[r²SCAN] substitutional Mn_Sc at the coincidence boundary between Al3Sc (111) and Si-terminated 3C-SiC (111), solute replacing the most open Sc atom, one per 1.16 nm², 4:13 surface-cell coincidence, 13.9° rotation, strain on SiC 4.1% and 4.1% (remark: not checked against measurements; an idealized interface, with no sites tried inside the SiC): segregation energy from a substitutional site in bulk Al3Sc (negative if bound) = -0.26 eV
[r²SCAN] Co substituting for Al at the coincidence interface of Al3Sc(111) with N-terminated WC-type TaN(0001), substituting on the most compressed Al site, one solute atom per 0.87 nm², matched at 1:4 surface cells, rotated by 0°, TaN strained by -1.6% and -1.6% (remark: not checked against measurements; an idealized interface, with no sites tried inside the TaN): segregation energy from a substitutional site in bulk Al3Sc (negative if bound) = 0.25 eV
[PBEsol] P substituting for Sc at the coincidence interface of Al3Sc(111) with Ru(0001), one solute atom per 0.87 nm², matched at 3:13 surface cells, rotated by 16.1°, Ru strained by 2.7% and 2.7% (remark: not checked against measurements; an idealized interface, with no sites tried inside the Ru; the solute relaxes over 1 Å off that site): segregation energy from a substitutional site in bulk Al3Sc (negative if bound) (most stable site) = -1.85 eV
[RPBE] Ni in place of an interfacial Sc atom in the Al3Sc(111)/Ti(0001) coincidence cell, A = 0.87 nm² per solute, coincidence lattice of 1:4 surface meshes, azimuthal rotation 0°, Ti strained by -1.6% and -1.6% (remark: not checked against measurements; an idealized interface, with no sites tried inside the Ti): segregation energy from a substitutional site in bulk Al3Sc (negative if bound) (most stable site) = -0.89 eV
[r²SCAN] Co substituting for Al at the Σ11 (113)[1-10] symmetric tilt grain boundary in L12 Al3Sc, one solute atom per 1.11 nm² (remark: not checked against measurements): segregation energy from a substitutional site in bulk Al3Sc (negative if bound) (most stable site) = 0.12 eV
[r²SCAN] Al-site Ni at the coincidence interface of Al3Sc(111) on O-terminated α-quartz SiO2(0001), areal solute density 1/0.87 nm⁻², commensurate 3:4 surface cells, θ = 30°, ε(SiO2) = 1.7%, 1.7% (remark: not checked against measurements; an idealized interface, with no sites tried inside the SiO2; the partner has distorted; a lower structure may exist; the solute relaxes over 1 Å off that site): segregation energy from a substitutional site in bulk Al3Sc (negative if bound) (most stable site) = -1.32 eV
[r²SCAN] Ti substituting for Sc at the coincidence interface of Al3Sc(111) with Ti-terminated TiN(111), substituting for Sc 1.3 Å from the interface plane, one solute atom per 0.87 nm², matched at 1:4 surface cells, rotated by 0°, TiN strained by -3.4% and -3.4% (remark: not checked against measurements; an idealized interface, with no sites tried inside the TiN): segregation energy from a substitutional site in bulk Al3Sc (negative if bound) = -0.30 eV